First-principles data

| Compound | Case | Theory | Remark | Shortest C-Ru distance (adsorbate C, surface Ru) [angstrom] | Shortest O-Ru distance (adsorbate O, surface Ru) [angstrom] | r(C–H) within the adsorbate [angstrom] | r(C–O) within the adsorbate [angstrom] |
|---|---|---|---|---|---|---|---|
| HCO adsorbed on Ru(0001) with a precoverage of 2.9 CH2CHCH2 nm⁻² | A = 1.02 nm² | rev-vdW-DF2 | an adsorbed state may be short-lived | 2.12 | 2.07 | 1.11 | 1.32 |